formula; system; method; remark; ¹⁷O Fermi contact term [MHz]; oxygen-17 principal hyperfine parameter A of smallest magnitude [MHz]; oxygen-17 principal hyperfine parameter A of intermediate magnitude [MHz]; ¹⁷O hyperfine coupling Azz (largest-magnitude principal value) [MHz]
amorphous InGaZnO4 with a low mass density of 5.24 g cm⁻³; "O atom (neighbours Ga at 1.87 Å (which has 3 O), In at 2.12 Å (4 O), In at 2.16 Å (4 O); 1.98 Å from the defect) at an O vacancy (charge +1; the missing O was bonded to 1 In, 1 Ga and 1 Zn; nearest metals Ga at 1.5 Å, Zn at 2.0 Å, In at 2.4 Å, Zn at 3.0 Å and In at 3.6 Å)"; HSE06 on r2SCAN geometries; "not checked against measurements; a learned potential made the glass; this form is never the stable one in HSE06"; -54.5; -42.0; -42.8; -78.8